Calculated properties

hydroxylated ZrO2(-111) in the monoclinic phase, with 4.5 bridging OH/nm², tricarbonyl(trimethylenemethane)ruthenium adsorbed on a full inhibitor layer of (dimethylamino)trimethylsilane (bound by SiMe3(NMe2) + H* → SiC3H9* + C2H7N; 3.0 per nm²), less one molecule per cell,, slab cell with a surface area of 1.33 nm²; transition-state theory on ωB97M-V//r2SCAN+rVV10 (remark: not checked against measurements; with estimated vibrations); molecular desorption activation energy from the local Arrhenius slope at 250 °C 0.84 eV; log10 of the first-order rate constant for molecular desorption in s⁻¹ at 150 °C 7.4; log10 of the first-order rate constant for molecular desorption in s⁻¹ at 250 °C 9.3; log10 of the first-order rate constant for molecular desorption in s⁻¹ at 350 °C 10.6
a-Al2O3 (7.2 OH/nm²), MoO2Cl2 adsorbed on a full inhibitor layer of butylamine (bound by BuNH2 + OH* → C4H10N* + H2O; 3.6 per nm²), slab cell with a surface area of 1.11 nm²; transition-state theory on r2SCAN+rVV10 (remark: not checked against measurements; one patch of a glass that a learned potential made; the slab has a lower form; with estimated vibrations); molecular desorption activation energy from the local Arrhenius slope at 400 °C 0.96 eV; log10 of the pre-exponential factor for molecular desorption in s⁻¹ at 400 °C 17.8; log10 of the first-order rate constant for molecular desorption in s⁻¹ at 250 °C 8.4; log10 of the first-order rate constant for molecular desorption in s⁻¹ at 400 °C 10.5; log10 of the first-order rate constant for molecular desorption in s⁻¹ at 550 °C 11.8
a-SiO2 (4.1 OH/nm²), MoCl5 adsorbed on a full inhibitor layer of 2,2,6,6-tetramethyl-3,5-heptanedione (enol) (bound by Hthd + OH* → C11H19O2* + H2O; 1.4 per nm²), less one molecule per cell,, slab cell with a surface area of 1.45 nm²; transition-state theory on r2SCAN+rVV10 (remark: not checked against measurements; one patch of a glass that a learned potential made; the slab has a lower form; with estimated vibrations); molecular desorption activation energy from the local Arrhenius slope at 400 °C 1.21 eV; log10 of the pre-exponential factor for molecular desorption in s⁻¹ at 400 °C 17.6; log10 of the first-order rate constant for molecular desorption in s⁻¹ at 250 °C 5.9; log10 of the first-order rate constant for molecular desorption in s⁻¹ at 400 °C 8.5; log10 of the first-order rate constant for molecular desorption in s⁻¹ at 550 °C 10.2
clean Mo(110) surface, MoCl5 adsorbed on a full inhibitor layer of diethyl sulfide (bound by Et2S → C2H5S* + C2H5*; 2.6 per nm²), less one molecule per cell,, slab cell with a surface area of 1.54 nm²; transition-state theory on optB88-vdW//r2SCAN+rVV10 (remark: not checked against measurements; the reference layer relaxed to a lower form; with estimated vibrations); molecular desorption activation energy from the local Arrhenius slope at 400 °C 6.03 eV; log10 of the first-order rate constant for molecular desorption in s⁻¹ at 250 °C -40.1; log10 of the first-order rate constant for molecular desorption in s⁻¹ at 400 °C -27.1; log10 of the first-order rate constant for molecular desorption in s⁻¹ at 550 °C -18.9
clean Cu(111) surface, dicarbonyl(cyclopentadienyl)(ethyl)ruthenium adsorbed, slab cell with a surface area of 0.88 nm²; transition-state theory on r2SCAN+rVV10; molecular desorption activation energy from the local Arrhenius slope at 250 °C 0.79 eV; log10 of the pre-exponential factor for molecular desorption in s⁻¹ at 250 °C 17.3; log10 of the first-order rate constant for molecular desorption in s⁻¹ at 150 °C 7.8; log10 of the first-order rate constant for molecular desorption in s⁻¹ at 250 °C 9.7; log10 of the first-order rate constant for molecular desorption in s⁻¹ at 350 °C 10.9; log10 of the first-order rate constant for molecular desorption in s⁻¹ at 450 °C 11.7
a-Si3N4 surface bearing 4.3 NH2 groups and 4.3 NH groups per nm², H2 adsorbed on a full inhibitor layer of HCOOH (bound by HCOOH + NH2* → CHO2* + NH3; 4.3 per nm²), slab cell with a surface area of 1.16 nm²; transition-state theory on ωB97M-V//r2SCAN+rVV10 (remark: r2SCAN+rVV10 missed its lab check on layers' densities and losses; one patch of a glass that a learned potential made; the slab has a lower form); molecular desorption activation energy from the local Arrhenius slope at 250 °C 0.03 eV; log10 of the first-order rate constant for molecular desorption in s⁻¹ at 150 °C 12.7; log10 of the first-order rate constant for molecular desorption in s⁻¹ at 250 °C 12.8; log10 of the first-order rate constant for molecular desorption in s⁻¹ at 350 °C 12.8; log10 of the first-order rate constant for molecular desorption in s⁻¹ at 450 °C 12.8
clean Ru(0001) surface, (2,4-dimethylpentadienyl)(ethylcyclopentadienyl)ruthenium adsorbed on a full inhibitor layer of butanal (bound by butanal → C4H7O* + ½ H2; 3.8 per nm²), slab cell with a surface area of 1.57 nm²; transition-state theory on optB88-vdW//r2SCAN+rVV10 (remark: not checked against measurements; with estimated vibrations); molecular desorption activation energy from the local Arrhenius slope at 250 °C 0.74 eV; log10 of the first-order rate constant for molecular desorption in s⁻¹ at 150 °C 10.0; log10 of the first-order rate constant for molecular desorption in s⁻¹ at 250 °C 11.7; log10 of the first-order rate constant for molecular desorption in s⁻¹ at 350 °C 12.9
a-TiO2 (4.1 OH/nm²), HfCl4 adsorbed on a full inhibitor layer of pyridine (bound by pyridine + H* → C5H6N*; 1.4 per nm²), slab cell with a surface area of 1.46 nm²; transition-state theory on optB88-vdW//r2SCAN+rVV10 (remark: not checked against measurements; one patch of a glass that a learned potential made; the reference layer relaxed to a lower form; with estimated vibrations); molecular desorption activation energy from the local Arrhenius slope at 250 °C 1.62 eV; log10 of the first-order rate constant for molecular desorption in s⁻¹ at 150 °C -1.5; log10 of the first-order rate constant for molecular desorption in s⁻¹ at 250 °C 2.2; log10 of the first-order rate constant for molecular desorption in s⁻¹ at 350 °C 4.7
a-HfO2 (6.7 OH/nm²), HfCl4 adsorbed on a full inhibitor layer of butylphosphonic acid (bound by BuPO3H2 + OH* → PC4H10O3* + H2O; 3.3 per nm²), less one molecule per cell,, slab cell with a surface area of 1.19 nm²; transition-state theory on r2SCAN+rVV10 (remark: not checked against measurements; one patch of a glass that a learned potential made; with estimated vibrations); molecular desorption activation energy from the local Arrhenius slope at 250 °C 1.82 eV; log10 of the pre-exponential factor for molecular desorption in s⁻¹ at 250 °C 18.2; log10 of the first-order rate constant for molecular desorption in s⁻¹ at 150 °C -3.5; log10 of the first-order rate constant for molecular desorption in s⁻¹ at 250 °C 0.6; log10 of the first-order rate constant for molecular desorption in s⁻¹ at 350 °C 3.5
bare (100) face of TiN, tricarbonyl(2,3-dimethylbutadiene)ruthenium adsorbed on a full inhibitor layer of bis(dimethylamino)dimethylsilane (bound by SiMe2(NMe2)2 → SiC4H12N* + C2H6N*; 1.1 per nm²), less one molecule per cell,, slab cell with a surface area of 1.78 nm²; transition-state theory on r2SCAN+rVV10 (remark: not checked against measurements; with estimated vibrations); molecular desorption activation energy from the local Arrhenius slope at 250 °C 1.71 eV; log10 of the pre-exponential factor for molecular desorption in s⁻¹ at 250 °C 20.4; log10 of the first-order rate constant for molecular desorption in s⁻¹ at 150 °C 0.1; log10 of the first-order rate constant for molecular desorption in s⁻¹ at 250 °C 4.0; log10 of the first-order rate constant for molecular desorption in s⁻¹ at 350 °C 6.6
bare W(110), tetrakis(dimethylamido)hafnium adsorbed on a full inhibitor layer of iodoethane (bound by EtI → C2H4* + I* + ½ H2; 2.7 per nm²), less one molecule per cell,, 1.48 nm² cell; transition-state theory on rev-vdW-DF2//r2SCAN+rVV10 (remark: not checked against measurements; the reference layer relaxed to a lower form; with estimated vibrations); molecular desorption activation energy from the local Arrhenius slope at 250 °C 0.74 eV; log10 of the first-order rate constant for molecular desorption in s⁻¹ at 150 °C 10.3; log10 of the first-order rate constant for molecular desorption in s⁻¹ at 250 °C 12.0; log10 of the first-order rate constant for molecular desorption in s⁻¹ at 350 °C 13.1
bare WC(0001), ending in W, MoCl5 adsorbed, slab cell with a surface area of 0.88 nm²; transition-state theory on rev-vdW-DF2//r2SCAN+rVV10 (remark: not checked against measurements; a lower, reacted state exists; the adsorbed molecule has a nearly broken bond); molecular desorption activation energy from the local Arrhenius slope at 250 °C 5.84 eV; log10 of the first-order rate constant for molecular desorption in s⁻¹ at 150 °C -50.8; log10 of the first-order rate constant for molecular desorption in s⁻¹ at 250 °C -37.5; log10 of the first-order rate constant for molecular desorption in s⁻¹ at 350 °C -28.5; log10 of the first-order rate constant for molecular desorption in s⁻¹ at 450 °C -22.0
clean Co(0001) surface, bis(ethylcyclopentadienyl)ruthenium adsorbed on a full inhibitor layer of bis(dimethylamino)dimethylsilane (bound by SiMe2(NMe2)2 → SiC6H17N2* + ½ H2; 0.7 per nm²), slab cell with a surface area of 1.47 nm²; transition-state theory on rev-vdW-DF2//r2SCAN+rVV10 (remark: not checked against measurements; the inhibitors move aside, over an unknown barrier; with estimated vibrations); molecular desorption activation energy from the local Arrhenius slope at 250 °C 0.63 eV; log10 of the first-order rate constant for molecular desorption in s⁻¹ at 150 °C 10.6; log10 of the first-order rate constant for molecular desorption in s⁻¹ at 250 °C 12.1; log10 of the first-order rate constant for molecular desorption in s⁻¹ at 350 °C 13.1